First-principles data

At the optB88-vdW level, CrNiAuPd [Pmmm] (remark: doubtful: it includes the strain energy of another functional's geometry) shows an enthalpy of mixing ΔH_mix from the P4/mmm end members CrAu2Pd and CrNi2Pd of 36.69 meV atom⁻¹.